First-principles data

We ran HISS on Cu7V [Fm-3m] and found that its DOS near EF (about ±0.2 eV) is 0.265 states/eV per atom, its DOS spin polarization near EF is -18.41 % and its largest local magnetic moment (spin contribution) is 2.484 μB.
We ran WC on FeSi [P63/mmc] (started as wurtzite) and found that its magnetic moment per atom is 0.65 μB/atom. Measurements on FeSi (phase not stated) find a saturation moment per atom of 0.1 μB (5 K, disordered alloy, per Fe atom, magnetisation measurements).
We ran HSE06 on SrS3 [P-421m] and found that its calculated bandgap energy is 2.64 eV.
We ran mBEEF on SnCo6Hf [P4/mmm] (remark: doubtful) and found that its ΔEf is -0.14 eV/atom.
When CoMo2Ge [F-43m] is calculated with LDA, the DOS near EF (about ±0.2 eV) is 0.856 states/eV per atom, the average Fermi velocity is 2.529 10⁵ m/s, the DOS spin polarization near EF is 40.23 % and the largest local magnetic moment (spin contribution) is 0.577 μB.
When MnCo [P4/mmm] (on the lattice of IrMn) is calculated with LDA, the magnetic moment per atom is 0.00 μB/atom.
We ran r²SCAN on Cd2Mg2CsAs3 [Pmmm] and found that its V/N is 27.5 Å3/atom.
We ran MACE-MPA-0 (machine-learned potential) on Ge2Si5C5Sn2 [R3m] and found that its lowest zone-center optical phonon frequency (negative if imaginary) is 41.12 1/cm.